DFT results

compound	space group	case	method	remark	result
conversion of adsorbed CHCHCHCHCH and adsorbed oxygen into adsorbed CHCHCCHCH and adsorbed OH on Ir(100)	-	-	optB88-vdW//rev-vdW-DF2	not checked against measurements	ΔrE for separately adsorbed species -0.84 eV
clean NiSi(010) surface (indexed in Pnma with b as the shortest axis)	-	surface Ni atom (bonded to 4 Si, and to 2 C of the adsorbate; 0.3 Å above the adsorbate-free surface's top heavy atom) beside intact adsorbed pyrrole, coverage 0.89 per nm²	PBEsol ΔSCF on r2SCAN+rVV10 geometries	its lab check passed, but had no case like this; the thin slab distorts; the surface is metastable, as it has a lower form; its calibration, in a metal, may not carry over	Ni 2p3/2 BE (vs. EF, one-point calibration to experiment) 853.20 eV
Ge-I	-	(S_Ge + C_Ge) complex, net spin 1 μB at charge +1 and 0 μB at charge 0	r2SCAN	such values missed their lab check	relaxation energy in charge state +1, from the equilibrium geometry of charge state 0 0.07 eV; electron–phonon coupling strength (Huang–Rhys factor) in charge state +1, from the geometry of charge state 0 3.6; effective phonon energy ħΩ in charge state +1, along the +1/0 configuration coordinate 20 meV; relaxation energy in charge state 0, from the equilibrium geometry of charge state +1 0.08 eV; electron–phonon coupling strength (Huang–Rhys factor) in charge state 0, from the geometry of charge state +1 3.6; effective phonon energy ħΩ in charge state 0, along the +1/0 configuration coordinate 22 meV
wurtzite GaN	P63mc	interstitial Fe, charge +1, 3 unpaired electrons, no free-carrier scattering, 1e20 defects/cm³	HSE06 (partly with r2SCAN force constants) + T-matrix and Boltzmann transport	the same calculation in r2SCAN missed its lab check on dopants that give free carriers; the defect's scattering is probably a little low; leaves out scattering by the defect's spin or reorientation	average rate of phonon scattering by defects at 1 THz 0.11 ns⁻¹; average rate of phonon scattering by defects at 1.5 THz 0.63 ns⁻¹; average rate of phonon scattering by defects at 2 THz 2.5 ns⁻¹; average rate of phonon scattering by defects at 3 THz 27 ns⁻¹; average rate of phonon scattering by defects at 4 THz 150 ns⁻¹; average rate of phonon scattering by defects at 6 THz 91 ns⁻¹
OH-terminated amorphous InGaZnO4 (6.9 OH nm⁻²)	-	band of the O-H stretch of hydrogen-bonded OH bonded to Al, Ga and In (one mode per cell) at the reacting site after the step O-H* + O-AlMe2* → (O)2AlMe* + CH4 (earlier: AlMe3 monomer binds at O-H and loses Me as CH4), 1.2 nm² cell	rev-vdW-DF2	such values missed their lab check in r2SCAN+rVV10; one small patch, and a learned potential made the glass; the product may have lower forms	harmonic wavenumber 2960 cm⁻¹
8.2 Cl atoms nm⁻² on initially bare CoSi2(111) ending in a Si-Co-Si trilayer	-	1.10 nm² cell	r2SCAN+rVV10	from a provisional projection	⟨ICOHP⟩ of Cl–Si bonds, added Cl bound to 1 Si -7.25 eV; average Cl–Si ICOBI of added Cl atoms coordinated to 1 Si 0.88
wurtzite BeO	-	F_O, net spin 0 μB at charge +1 and 1 μB at charge 0	r2SCAN	one charge is never the lowest (negative U); from an extrapolated curve; such values missed their lab check	relaxation energy in charge state 0, from the equilibrium geometry of charge state +1 2.11 eV; electron–phonon coupling strength (Huang–Rhys factor) in charge state 0, from the geometry of charge state +1 36
α-Al2O3	R-3c	C on Al's site next to Ge on Al's site, charge -1, spin 1/2, about C3 symmetry, nucleus: O with 3 Al at 1.84 to 1.93 Å and 1 Ge at 1.89 Å, 1.89 Å from the atom with the most spin, mean of 3 alike	r2SCAN on HSE06 geometries	this charge is never the stable one	¹⁷O CQ 1.88 MHz; spin density integrated over the atom's Voronoi cell 0.099 electrons
zinc-blende SiC (3C, F-43m) with 3.12% Zn substitution on the C sublattice (1.5×10²¹ dopants/cm³)	-	periodic array of neutral dopants, at the undoped r2SCAN lattice, no spin-orbit coupling	r2SCAN	not checked against measurements	total magnetization per dopant atom 2.01 μB; Zn local moment 0.39 μB; spin magnetic moment on the atoms coordinating Zn 0.41 μB
a-In-Zn-O (cation ratio In:Zn = 1:2)	-	O atom (bonded to 4 In; 2.53 Å from the defect) at an O vacancy holding two H (charge 0; as two H on metals; the missing O was bonded to 1 In and 3 Zn; nearest metals Zn at 1.8 Å, In at 1.8 Å, Zn at 2.2 Å, Zn at 2.7 Å and In at 3.2 Å)	r2SCAN	not checked against measurements; a learned potential made the glass; with the core hole its sign may differ	initial-state chemical shift of the O 1s binding energy from its mean in the defect-free film -0.13 eV; initial-state O 1s core-level shift (CLS) from the same atom's binding energy in the pristine structure -0.35 eV
SrF2(111) slab	-	reaction Sr* + F* + HI(g) → SrI* + HF(g) at a top Sr atom (originally bonded to 7 F), 1.29 nm² cell	r2SCAN+rVV10	not checked against measurements	reaction energy of the ligand uptake step -0.26 eV
pristine Co(0001)	-	ordered monolayer of the phosphonic acid C18H39O3P (R-PO(OH)2 → RPO3* + H2, R = octadecyl), 3.17 molecules per nm², 1 per cell	r2SCAN+rVV10 on rev-vdW-DF2 geometries	this kind of calculation missed its lab check; such changes were mostly too negative	work function change upon coating -1.52 eV
interstitial F in amorphous In-Ga-Zn oxide (In:Ga:Zn = 1:1:2)	-	at a site where it rests at charge -1 as a fluoride ion, with F bonded to In at 2.19 Å, In at 2.20 Å, Zn at 2.27 Å, Fermi level at the conduction band minimum, against ½F2	r2SCAN	a learned potential made the glass; not checked against measurements; one site in one model	defect formation energy, q = -1 -3.47 eV
ScAl3	Pm-3m	random distribution of Mo on the Sc sublattice, 12.0 per 100 lattice sites, or 48% of the Sc sites	PBEsol	-	closest Mo···Mo contact 3.55 Å; minimum Mo–Sc nearest-neighbor distance 3.71 Å; minimum Mo–Al nearest-neighbor distance 2.57 Å; closest Sc···Sc contact 3.90 Å; minimum Sc–Al nearest-neighbor distance 2.76 Å; closest Al···Al contact 2.63 Å
interstitial H near the amorphous SiO2/β-Ga2O3(-201) interface	-	5.2 Å into the β-Ga2O3 from interface 2, bonded to 1 O at charge +1, bonded to 2 Ga at charge -1, Fermi level at the VBM of β-Ga2O3, against H2 molecules	HSE06	one site in one model; its depth differs with its charge; not checked against measurements	formation energy (q = +1) -2.83 eV
wurtzite AlN	P6_3mc	(H_i + Ca_Al) complex, net spin 1 μB at charge -1 and 0 μB at charge -2	r2SCAN + one-dimensional multiphonon theory with HSE06 coupling	one charge is never the lowest (negative U); the pair isn't bound at some charges; such values missed their lab check badly, and real capture can be far faster	electron-capture cross section of the -1 charge state at room temperature, direct multiphonon process 1.9e-19 cm²
W substituting for Ga together with added F near the amorphous SiO2/amorphous InGaZnO4 interface (structural model 2)	-	2.5 Å into the amorphous InGaZnO4 from interface 1	r2SCAN	one site in one model; includes a wider rearrangement of the stack; a lower state of another sort isn't counted; not checked against measurements	F dissociation energy to interstitial F 7.0 Å into a-InGaZnO4, EF at the VBM of a-InGaZnO4 1.02 eV
SiH3SiH2SiH2 on iPr-amd-precovered Co/Si-terminated CoSi(100) (1.3 iPr-amd/nm²)	-	1.56 nm² cell, iPr-amd: N,N'-diisopropylacetamidinate	RPBE//rev-vdW-DF2	the same calculation in rev-vdW-DF2 missed its lab check on clean surfaces	E_form using SiH4 gas and H2 gas as references -0.79 eV
m-ZrO2	-	(N_O + Al_Zr) complex, charge +1, spin 1/2, on the O site with 3 Zr at a mean 2.09 Å, about C1 symmetry, nucleus: O with 1 N at 1.39 Å and 3 Zr at 2.16 to 2.37 Å, 1.39 Å from the atom with the most spin	r2SCAN on HSE06 geometries	this charge is never the stable one	¹⁷O CQ -10.8 MHz; spin density integrated over the atom's Voronoi cell 0.134 electrons
fluorinated (-111) surface of monoclinic HfO2 with 18.3 F atoms per nm²	-	surface Hf atom (bonded to 4 F and O, and to 2 N of the adsorbate; 0.3 Å above the adsorbate-free surface's top heavy atom) beside intact adsorbed Sn(NMe2)4, coverage 0.76 per nm²	HSE06 ΔSCF on r2SCAN+rVV10 geometries	its lab check passed, but had no case like this; the surface is metastable, as it has a lower form; its calibration, in a metal, may not carry over; a bond of the surface opens; less sure, as electrons probably drifted into a level that the hole pulls down; less sure for a transition metal in a compound	Hf 4f7/2 core-level binding energy (CLBE, from the surface's pre-adsorption vacuum level, aligned to one measured peak) 24.75 eV
a-Ga-Zn-O (cation ratio Ga:Zn = 1:5)	-	O atom (bonded to 4 Zn; 2.20 Å from the defect) at interstitial H (charge +1; as a hydroxyl; nearest metals Zn at 2.3 Å, Zn at 2.5 Å, Zn at 2.5 Å, Zn at 2.6 Å and Zn at 2.7 Å)	r2SCAN	such values missed their lab check; a learned potential made the glass	¹⁷O quadrupolar coupling constant C_Q -1.65 MHz; ηQ 0.76
additional N atom in a-Ir45Ta55	-	in one cell, at the highest saddle of the easiest endless path, with nearby atoms Ta 2.02, Ta 2.07, Ir 2.19, Ir 2.20, Ta 2.58 Å away	r2SCAN	a learned potential made the glass	AIM charge of N -1.40 e; approximate partial volume of N 5.0 Å^3; maximum host-atom displacement d_max (found for tantalum) 0.37 Å
initially bare TiN(100) slab with O in place of N at 5.6 per nm²	-	recoil ejection of TiO2 from the surface, kick along the outward normal to the group TiO2 as a whole with ligands that it shared with its neighbours, which has 3 Ti-N and 8 O-Ti bonds to the surface and whose Ti lies 0.27 Å below the highest atom, 0.71 nm² cell at 0 K	r2SCAN	not checked against measurements	rigid separation energy of neutral TiO2 from the surface (no atoms relaxed) 16.50 eV
amorphous GeSe2	-	reaction Ge-Se + HBr → Ge-Br + H-Se of one molecule with one Ge-Se bond, at one 2.44 Å bond picked for a low product, with the attacked Ge bonded to 2 Se, and the leaving Se to 2 Ge at an angle of 94° to the bond	transition-state theory on r2SCAN+rVV10	not checked against measurements; a learned potential made the glass; leaves out any barrier to the bond's final parting; no tunnelling or back reaction	log10 of the pre-exponential factor in s⁻¹ at 25 °C, including the zero-point contribution 13.2; log₁₀ k (k in s⁻¹, from the reactant complex, 400 °C) 10.1; base-10 logarithm of the per-bond reaction rate in s⁻¹ under equilibrium with the gas phase (p = 1 bar, T = 400 °C) 3.3; log10 of the pre-exponential factor in s⁻¹ at 400 °C, including the zero-point contribution 12.8; log₁₀ k (k in s⁻¹, from the reactant complex, 900 °C) 11.2; base-10 logarithm of the per-bond reaction rate in s⁻¹ under equilibrium with the gas phase (p = 1 bar, T = 900 °C) 4.3